Simulation summary

With HSE06 hybrid DFT, we obtain for the Sc(Hf)–Mg(Hf) complex in ordered Hf₀.₅Zr₀.₅O₂ (Pc) (an ordered alloy, in its lowest form at each charge) (remark: the pair may not be bound; not checked against measurements) a charge-state -3 relaxation volume, Fermi level pinned to the valence band edge of 4.3 Å^3, a relaxation volume ΔV_rel of the -3 charge state, Fermi energy at the conduction band edge of -0.9 Å^3, a linear strain dependence of the formation energy under in-plane biaxial tension on (001), defect charge -3, Fermi level pinned at the valence band edge of -42 meV/% and a dE^f/dε under [100] uniaxial tension, charge state -3, EF = EV of 46 meV/%. With optB88-vdW//rev-vdW-DF2, we obtain for the reaction MoO2Br2* → MoO2Br* + Br* on Si-terminated tetragonal MoSi2(112) precovered with 7.3 H per nm² (1.24 nm² cell) (remark: the same calculation in rev-vdW-DF2 missed its lab check on clean surfaces' barriers; the surface itself rearranges; the layer rearranges into a higher form than its reference, and a lower one may exist; the saddle has no imaginary mode on a rigid slab) a forward activation barrier from the adsorbed reactant of 0.81 eV. Calculations on the Va(Al)–Hf(Al) complex in α-Al₂O₃ (R-3c) (charge +2, spin 2, about C1 symmetry, nucleus: O with 3 Al at 1.89 to 1.96 Å, 3.22 Å from the atom with the most spin) with r2SCAN on HSE06 geometries (remark: the ground state is unsure; in a test radical the isotropic part was over 25% off the all-electron value) yield a Fermi contact hyperfine coupling a_iso of ¹⁷O of -24.0 MHz and an axial component of the ¹⁷O hyperfine tensor, (A∥ − A_iso)/2 of -28.7 MHz. Calculations on intergranular carbon diffusion along the Σ3(111)[1-10] symmetrical tilt boundary in fcc copper with RPBE (remark: the same calculation in r2SCAN missed its lab check) yield a relative stability of substitutional C (energy above the lowest-energy C state there) of 0.96 eV and a relative energy of interstitial C, referenced to the most stable C state there of 0.00 eV. Calculations on the Y(La)–F(O) complex in hexagonal La₂O₃ (P-3m1) (charge +1, on the O site with 6 La at 2.73 Å) with r2SCAN meta-GGA (remark: such values missed their lab check, which had only other elements) yield a ΔEB(La 3d) relative to the perfect crystal (initial state, mean of 2 atoms 3.1 Å from the defect centre) of 0.14 eV, a ΔEB(La 3d) relative to the perfect crystal (initial state, mean of 2 atoms 3.2 Å from the defect centre) of 0.17 eV, a ΔEB(La 3d) relative to the perfect crystal (initial state, mean of 2 atoms 4.1 Å from the defect centre) of 0.17 eV, a ΔEB(La 3d) w.r.t. perfect bulk (initial-state approx., 1 atom, 4.3 Å from defect center) of 0.13 eV and a ΔEB(La 3d) w.r.t. perfect bulk (initial-state approx., 1 atom, 5.1 Å from defect center) of 0.15 eV. Calculations on the etch step (*O)3Si(NH2) + HCl(g) → (*O)3SiCl + NH3(g) (HCl replacing NH2) on NH₂-terminated α-cristobalite SiO₂(101) at 4.9 NH₂ nm⁻² (1.63 nm² cell) with HSE06-D3(BJ)//r2SCAN+rVV10 with a CCSD(T) cluster correction (remark: not checked against measurements; the surface is metastable, as it has a lower form) yield a ΔE (separated reactants → separated products) of -0.21 eV, an E(adsorbed products) − E(separated reactants) of -0.53 eV and a desorption energy of the gas-phase product of 0.32 eV. Calculations on an F atom (bonded to W; one of 5 alike) of intact adsorbed WF6 on bare (100)-oriented germanium surface with asymmetric dimers in a primitive (2×2) pattern (coverage 0.78 per nm²) with r2SCAN ΔSCF on r2SCAN+rVV10 geometries (remark: not checked against measurements; partly dissociated, with a bond stretched by over 18%) yield an initial-state component of the F 1s binding energy shift with respect to F bound to W in gaseous WF₆ of -1.42 eV. With r2SCAN+rVV10, we obtain for the band of the antisymmetric Ge-H stretch of GeH3 bonded to Si (4 modes per cell) at the reacting site after the step Ge2H6(g) → GeH3* + GeH3* (at an adatom and the nearest rest atom (bare Si and bare Si)) on 2×2 adatom structure of clean Si(111) (1.5 nm² cell) (remark: the product may have lower forms) an intensity-weighted centroid of the harmonic frequencies of 2133 cm-1, an anharmonic frequency (Morse estimate) of 2055 cm-1 and a harmonic wavenumber with deuterium substituted for hydrogen of 1521 cm-1. With RPBE ΔSCF on r2SCAN+rVV10 geometries, we obtain for a Si atom (bonded to 3 H, and to 2 Ti of the surface) of intact adsorbed SiH3 on clean TiN(100) (coverage 0.86 per nm²) (remark: its lab check passed, but had no case like this) a Si 2p3/2 binding energy (referenced to the Fermi level, calibrated to one measured line) of 99.81 eV. With r2SCAN meta-GGA, we obtain for an O atom (bonded to 2 Ga and 1 Zn at 1.83 to 1.95 Å) in a-InGaZnO (In:Ga:Zn = 2:1:2) (defect-free, quenched sample 5) (remark: such values missed their lab check; a learned potential made the glass) a C_Q (e²qQ/h) of ¹⁷O of 3.26 MHz and an EFG asymmetry parameter η of 0.30. With harmonic transition-state theory on optB88-vdW//rev-vdW-DF2, we obtain for the Langmuir–Hinshelwood step MoCl₅* + Si* → MoCl₄* + SiCl* on the (321) surface of Mo precovered with 5.4 Si per nm² (1.11 nm² cell) (remark: the same calculation in rev-vdW-DF2 missed its lab check on clean surfaces' barriers; an adsorbed state may be short-lived; it may split as it lands; a lower minimum lies just before the saddle; may be too fast, as any rise to the separated fragments isn't counted) a log10 of the forward rate constant in s⁻¹ at 200 °C, per site at unit coverages of 12.7, a log10 of the forward rate constant in s⁻¹ at 300 °C, per site at unit coverages of 12.6 and a log10 of the forward rate constant in s⁻¹ at 400 °C, per site at unit coverages of 12.6. Calculations on iridium (100) surface, bare before adsorption, with 3.4 × 10¹⁴ N atoms/cm² adsorbed (1.18 nm² cell) with r2SCAN+rVV10 (remark: a rebuilt layer, which a real surface needn't reach; from a provisional projection) yield a mean N-Ir ICOHP for added N bonded to 3 Ir of -5.29 eV and a mean ICOBI per N–Ir bond, added N with 3 Ir neighbors of 0.72. With r2SCAN+rVV10, we obtain for initially clean m-HfO₂(-111) with an adsorbed HCl density of 5.3 × 10¹⁴ cm⁻² (1.31 nm² cell) (remark: a rebuilt layer, which a real surface needn't reach) a change in vacuum level on surface modification, aligned to the potential in the slab interior of 0.82 eV. With optB88-vdW//rev-vdW-DF2, we obtain for the reaction RuOF4* → RuF4* + O* on Ru(0001) precovered with 4.9 C2H5 per nm² (1.02 nm² cell) (remark: the same calculation in rev-vdW-DF2 missed its lab check on clean surfaces' barriers; the layer has a lower arrangement that the search missed; the saddle has no imaginary mode on a rigid slab; the search may have missed a lower arrangement of the layer; any barrier to entering the layer is left out) a saddle-point energy with respect to the gaseous reactant of -4.73 eV. With r2SCAN ΔSCF on HSE06 geometries, we obtain for a Zn atom (bonded to 3 O at 1.92 to 2.22 Å and 1 Ga at 2.45 Å; 1.6 Å from the defect's centre; 0.7 Å into the amorphous InGaZnO4 from the interface) at an O vacancy (charge 0; 0.2 Å into the amorphous InGaZnO4 from the interface) in a stack of amorphous Al2O3 on amorphous InGaZnO4 (remark: atoms' shifts narrowly missed their lab check; one small model of the interface) a Zn 2p CLS vs. mean BE inside defect-free a-InGaZnO₄ of -0.33 eV. With r2SCAN meta-GGA, we obtain for an In atom (bonded to 5 O; 3.74 Å from the defect) at an O vacancy (charge +2; the missing O was bonded to 2 In and 1 Ga; nearest metals In at 2.3 Å, In at 2.4 Å, Ga at 3.3 Å, In at 3.4 Å and In at 3.6 Å) in amorphous InGaO_x (In/Ga = 1/1) (remark: not checked against measurements; a learned potential made the glass; without the cell's charged background, about 0.2 eV higher per unit of positive charge; with the core hole its sign may differ) an initial-state In 1s core-level shift (CLS) from the mean In binding energy in the defect-free film of -0.21 eV and an initial-state ΔBE(In 1s) vs. the same atom without the defect of -0.10 eV.